Computed values

When AlBa2Te4 [No. 11] is calculated with r²SCAN+rVV10, the principal component of the electric field gradient at the aluminum site is 1.93 ×10²¹ V/m², the EFG asymmetry (Al) is 0.36, the magnitude of C_Q(Al) is 6.84 MHz and the highest zero-field quadrupole resonance frequency of the Al nuclei is 2.00 MHz.
We ran r²SCAN+rVV10 on Se2SnSr [No. 14] and found that its principal component of the electric field gradient at the strontium site is 3.10 ×10²¹ V/m², its EFG asymmetry (Sr) is 0.29, its magnitude of C_Q(Sr) is 22.8 MHz, its highest zero-field quadrupole resonance frequency of the Sr nuclei is 3.78 MHz, its principal component of the electric field gradient at the tin site is -10.9 ×10²¹ V/m² and its EFG asymmetry (Sn) is 0.23.
We ran r2SCAN on Ca2Ga3Pt4Zn [No. 115] and found that its principal component of the electric field gradient at the calcium site is 1.49 ×10²¹ V/m², its EFG asymmetry (Ca) is 0.22, its magnitude of C_Q(Ca) is 1.47 MHz, its highest zero-field quadrupole resonance frequency of the Ca nuclei is 0.314 MHz, its principal component of the electric field gradient at the zinc site is -0.07 ×10²¹ V/m² and its EFG asymmetry (Zn) is 0.00.
We ran r2SCAN on Co3TiZr2 [No. 74] and found that its principal component of the electric field gradient at the titanium site is -0.30 ×10²¹ V/m², its EFG asymmetry (Ti) is 0.90, its magnitude of C_Q(Ti) is 1.81 MHz and its highest zero-field quadrupole resonance frequency of the Ti nuclei is 0.354 MHz.